| formula | symmetry | method | shear modulus [GPa] | Young's modulus [GPa] | Poisson ratio | density [g/cm³] | hydrostatic bulk modulus [GPa] | universal anisotropy index |
|---|---|---|---|---|---|---|---|---|
| rhombohedral Ni3TiSb2(PO4)6 | R3, #146 | r2SCAN+U | 46.7 | 121 | 0.30 | 3.83 | 100 | 0.24 |
| monoclinic LaYRu2Si4 | Pm, #6 | r²SCAN | 64.4 | 166 | 0.29 | 6.12 | 131 | 0.70 |
| monoclinic Fe2Co2Al7 | C2/m, #12 | r²SCAN | 90.7 | 223 | 0.23 | 4.77 | 137 | 0.29 |
| monoclinic CoRhIr2 | C2/m, #12 | r²SCAN | 176 | 442 | 0.25 | 16.9 | 300 | 0.40 |
| tetragonal La2Pd4SnGe3 | P-4m2, #115 | r²SCAN | 34.3 | 93.3 | 0.36 | 8.52 | 111 | 0.75 |
| Y6PdBi2 | P-62m | r2SCAN+rVV10 | 36.2 | 91.2 | 0.26 | 6.90 | 63.1 | 0.16 |
| tetragonal Sr2MgNi3Sn4 | P-4m2, #115 | r²SCAN | 32.6 | 84.6 | 0.30 | 6.39 | 70.0 | 0.23 |
| cubic NiGaCr4S8 | F-43m, #216 | r²SCAN | 49.5 | 126 | 0.27 | 4.07 | 93.4 | 0.01 |